Task: estimate the r2SCAN+D3(BJ) result for Pt₃ZrTeSe₇ in P3m1 (under uniaxial strain of +1.5% in the [112̄0] direction).
Answer: mean transverse normal strain -0.716 %

Task: estimate the DFT-r2SCAN result for Ru₂RhNi₂Ga₅ in R3̄m (under uniaxial strain of +0.5% in the [0001] direction).
Answer: mean transverse normal strain -0.148 %